First-principles data

Task: estimate the HSE06 on r²SCAN geometries result for an In atom (bonded to 6 O; 2.78 Å from the defect) at interstitial H (charge +1; as a hydroxyl; nearest metals Zn at 2.2 Å, In at 2.6 Å, Ga at 2.7 Å, In at 2.8 Å and Ga at 2.9 Å) in amorphous InGaZnO4 (remark: such values missed their lab check, which had only other elements; a learned potential made the glass).
Answer: ¹¹⁵In C_Q 111 MHz

Q: What does rev-vdW-DF2//r²SCAN+rVV10 give for the reaction O-[C4H12NSi]* + RuCp2 → O-Ru(C5H5)* + [C4H12NSi]C5H5 (RuCp2 = bis(cyclopentadienyl)ruthenium) at a full inhibitor layer of bis(dimethylamino)dimethylsilane (bound by SiMe2(NMe2)2 + H* → SiC4H12N* + C2H7N; 2.1 per nm²), less one molecule per cell, on amorphous SiO2 with 4.1×10¹⁴ OH/cm² (1.45 nm² supercell) (remark: not checked against measurements; one patch of a glass that a learned potential made; the reference layer relaxed to a lower form; the slab has a lower form)?
A: The energy of the adsorbed products relative to the separated reactants is 2.39 eV and the energy of the separated products relative to the separated reactants is 3.54 eV.